Within r2SCAN, IrO2 (space group P42/mnm) (rutile-type structure, in tension along [110], other stresses relaxed) (remark: past the first instability in r2SCAN) is found to have an ε_trans (⊥ load, ⊥ [001]) at ε_axial = +15% of -0.3 %, an ε_trans (⊥ load, ⊥ [001]) at ε_axial = +16.3% of -0.3 %, an ε_trans (⊥ load, ⊥ [001]) at ε_axial = +17.5% of -0.3 %, an ε_trans (⊥ load, ⊥ [001]) at ε_axial = +18.8% of -0.3 % and an ε_trans (⊥ load, ⊥ [001]) at ε_axial = +20% of -0.4 %.